First-principles data

tetragonal SrTiO3(001) exposing a bare SrO surface plane, etch step CH2F2(g) → CH2F (on 1 O and 1 Sr) + F (on 2 Sr), with the surface's Ti-O and Sr-O parted (CH2F2 breaking its C-F bond), 1.21 nm² slab cell by HSE06-D3(BJ)//r²SCAN+rVV10 (remark: not checked against measurements) -> activation barrier (from the adsorbed state) 2.16 eV, transition-state energy (relative to the separated reactants) 1.63 eV, reverse barrier 3.96 eV
amorphous In-Zn oxide (In:Zn = 2:1), O atom (bonded to 2 In and 1 Zn; 3.04 Å from the defect) at an O vacancy (charge +2; the missing O was bonded to 3 In; nearest metals In at 2.3 Å, In at 2.3 Å, In at 2.4 Å, Zn at 3.1 Å and In at 3.6 Å) by r²SCAN (remark: such values missed their lab check; a learned potential made the glass) -> quadrupole coupling C_Q of ¹⁷O 4.27 MHz, field-gradient asymmetry η 0.86